Calculated properties

When a neutral Rh-on-Al antisite (8-fold site) in RhAl3 (P42/mnm) (32-atom cell, Rh-rich) is calculated with rev-vdW-DF2 (remark: doubtful: it includes the strain energy of another functional's geometry), the defect formation enthalpy ΔHf is -1.09 eV.